Simulation summary

According to DFT-HSE06, the (V$_\text{O}$–Nb$_\text{Zr}$) defect complex in monoclinic zirconium(IV) oxide (P2$_1$/c, no. 14) (charge -2, spin 1/2, on the O site with 4 Zr at a mean 2.21 Å, about C1 symmetry, nucleus: Zr with 6 O at 2.02 to 2.35 Å, 3.13 Å from the atom with the most spin) (remark: not checked against measurements; the sign means little, as η is near 1) has a C$_Q$(⁹¹Zr) of 21.6 MHz and a η$_Q$ of 0.92.

According to DFT-HSE06, Zr on Al's site next to Zr on Al's site in wurtzite AlN (P63mc) (charge +1, spin 1/2, about Cs symmetry, nucleus: Zr with 4 N at 2.04 to 2.09 Å, part of the defect and with the most spin, mean of 2 alike) (remark: not checked against measurements) has a C$_Q$(⁹¹Zr) of 35.7 MHz and a η$_Q$ of 0.56.

At the DFT-HSE06 level, Al on Hf's site next to N on O's site in HfZrO4 (Pc) (polar orthorhombic phase, Hf and Zr in alternate (001) planes, charge +3, spin 1/2, on the O site with 2 Hf and 1 Zr at a mean 2.11 Å, about C1 symmetry, nucleus: Zr with 7 O at 2.09 to 2.28 Å, 3.19 Å from the atom with the most spin) shows a C$_Q$(⁹¹Zr) of -30.6 MHz, a η$_Q$ of 0.77, an integrated spin magnetization in the atom's Voronoi volume of 0.005 electrons, an integrated s spin density inside the atomic PAW sphere of 0.002 electrons, a p contribution to the site's PAW-sphere spin magnetisation of 0.001 electrons and a d-orbital spin population in the atom's PAW sphere of 0.004 electrons.

At the DD-PBE0 on HSE06 geometries level, the (V$_\text{Si}$–P$_\text{Si}$) defect complex in zircon-type ZrSiO$_4$ (charge 0, spin 1/2, about Cs symmetry, nucleus: Zr with 8 O at 2.11 to 2.27 Å, 4.83 Å from the atom with the most spin) shows a C$_Q$(⁹¹Zr) of -14.5 MHz and an integrated spin magnetization in the atom's Voronoi volume of -0.001 electrons.

According to DFT-HSE06, the (Cu$_\text{i}$–Zr$_\text{Hf}$) defect complex in monoclinic hafnium(IV) oxide (P2$_1$/c, no. 14) (charge +2, spin 1/2, about C1 symmetry, nucleus: Zr with 7 O at 2.04 to 2.26 Å, part of the defect, 3.8 Å from the atom with the most spin) (remark: not checked against measurements) has a C$_Q$(⁹¹Zr) of -24.3 MHz and a η$_Q$ of 0.72.